Computed values

YRhIn in P-62m, (11-21) surface by r²SCAN -> adsorption energy of H by r2SCAN -0.594 eV, adsorption energy of CO by r2SCAN -1.88 eV, adsorption energy of H less that of CO by r2SCAN 1.28 eV